Calculations on Ti2NbGe6 [C222] with r²SCAN+SOC yield a formation energy of -0.38 eV per atom.